Simulation summary

Within r²SCAN+SOC, a neutral Cu-on-Zr antisite in ZrNi4Cu in F-43m (24-atom cell, from the pure elements) is found to have a formation energy of 3.97 eV.
Within HSE, the neutral titanium self-interstitial (Ti_i) in MgZr2Ti in P4/mmm (36-site supercell, all Δμ = 0 relative to the elemental phases) (remark: doubtful: it includes the strain energy of another functional's geometry) is found to have a formation energy of 2.12 eV.
Within HSE, a neutral Ge vacancy (site 3 of 3) in Sn4Ge4SSe7 in Pm (32-atom cell, from the pure elements) (remark: doubtful: it includes the strain energy of another functional's geometry) is found to have a formation energy of 1.54 eV.
Within PET-MAD-S 1.6 (machine-learned potential), a neutral Ga-on-Pd antisite in HfRuPdGa in I-4m2 (32-atom cell, from the pure elements) is found to have a formation energy of 1.89 eV.
Within GGA-PBEsol, a neutral carbon-site vacancy (VC) in SnSi3C2Ge2 in Fmm2 (32-site supercell, all Δμ = 0 relative to the elemental phases) is found to have a formation energy of 0.11 eV.
A neutral gallium-site vacancy (VGa) in TiRhPdGa in I-4m2 (32-site supercell, all Δμ = 0 relative to the elemental phases) was studied in MS-B86bl (remark: doubtful: it includes the strain energy of another functional's geometry), where its formation energy equals 2.42 eV.
Within r²SCAN, a neutral aluminum-site vacancy (VAl) (site 6 of 6) in Al3N2As in P3m1 (36-site supercell, all Δμ = 0 relative to the elemental phases) is found to have a formation energy of 2.21 eV.
Within DFT-LDA, a neutral Yb vacancy in YbNi2 in Fd-3m (24-atom cell, Ni-rich) (remark: doubtful) is found to have a formation energy of 0.97 eV.
A neutral selenium-on-tellurium antisite (SeTe) (site 3 of 6) in Bi4Sb2Se3Te6 in P3m1 (60-site supercell, all Δμ = 0 relative to the elemental phases) was studied in HSE06+D3(BJ) (remark: doubtful: it includes the strain energy of another functional's geometry), where its formation energy equals 0.02 eV.
Within HSE, a neutral hafnium-site vacancy (VHf) in MgSc2HfN4 in P2/m (32-site supercell, all Δμ = 0 relative to the elemental phases) (remark: doubtful: it includes the strain energy of another functional's geometry) is found to have a formation energy of 13.36 eV.
Within r²SCAN+D3(BJ), a neutral Se vacancy (site 2 of 4) in TaPt3Se8 in P-3m1 (36-atom cell, from the pure elements) is found to have a formation energy of 2.00 eV.
Within r²SCAN, a neutral magnesium-on-aluminum antisite (MgAl) (4-fold site) in SrMgAl3 in I-4m2 (45-site supercell, all Δμ = 0 relative to the elemental phases) is found to have a formation energy of 0.40 eV.
A neutral Sc vacancy (next to 3 C) in Sc8C3Se4O in R-3m (32-atom cell, from the pure elements) was studied in r²SCAN, where its formation energy equals 4.94 eV.
Within r²SCAN, a neutral cobalt-site vacancy (VCo) in CoPtSi in F-43m (24-site supercell, all Δμ = 0 relative to the elemental phases) is found to have a formation energy of 0.85 eV.
A neutral magnesium-on-gallium antisite (MgGa) in MgPdGa in P-6m2 (36-site supercell, all Δμ = 0 relative to the elemental phases) was studied in optB88-vdW (remark: doubtful: it includes the strain energy of another functional's geometry), where its formation energy equals 0.23 eV.
A neutral magnesium-on-rhodium antisite (MgRh) in Mg3RhAg2 in P-3m1 (48-site supercell, all Δμ = 0 relative to the elemental phases) was studied in GGA-PBEsol, where its formation energy equals 1.08 eV.